Calculated properties

1. Pt at the (11-22)[1-100] symmetric tilt grain boundary in hcp Ru, substituting for Ru 2.3 Å from the boundary plane, one solute atom per 0.95 nm²: r2SCAN meta-GGA (remark: this method missed its lab check) segregation energy from a substitutional site in bulk Ru (negative if bound) -0.02 eV